First-principles data

| crystal | system | method | remark | result |
|---|---|---|---|---|
| the gas-phase ligand exchange Zr(N(CH3)2)4 + Zn(C2H5)2 → Zr(N(CH3)2)3(C2H5) + Zn(N(CH3)2)(C2H5) | - | ωB97X-D3(BJ) | - | Zr-N distance (reacting bond in the first reactant) 2.05 Å; Zr-N Mayer bond order (reacting bond in the first reactant) 0.90; Hirshfeld charge on the Zr in the first reactant 0.67 e; Zn-C distance (reacting bond in the second reactant) 1.96 Å; Zn-C Mayer bond order (reacting bond in the second reactant) 0.97; Hirshfeld charge on the Zn in the second reactant 0.48 e |
| amorphous-state HfOF2 | reaction Hf* + F* + HNMe2(g) → Hf(NMe2)* + HF(g) at a top Hf atom (originally bonded to 6 F), 1.39 nm² cell | r2SCAN+rVV10 | not checked against measurements; one site of one small amorphous model | reaction energy of the ligand's uptake 0.76 eV |
| aluminium nitride | pair made of substitutional scandium on the aluminum site and interstitial nitrogen, charge +1, spin 1, about Cs symmetry, nucleus: Al with 4 N at 1.83 to 1.86 Å, 1.83 Å from the atom with the most spin | DD-PBE0 on HSE06 geometries | the isotropic part lacks core polarization | isotropic ²⁷Al hyperfine coupling a 13.6 MHz; axial ²⁷Al hyperfine coupling b (A∥ = a + 2b) 4.76 MHz |
| 4H-carborundum | pair made of substitutional phosphorus on the silicon site and substitutional vanadium on the silicon site, 4H polytype, charge +1, spin 1/2, on the quasi-cubic site of Si and the quasi-cubic site of Si, about C1 symmetry, nucleus: Si with 4 C at 1.87 to 1.89 Å, 3.15 Å from the atom with the most spin | DD-PBE0 on HSE06 geometries | - | net spin on the atom (in its Voronoi cell) 0.010 electrons |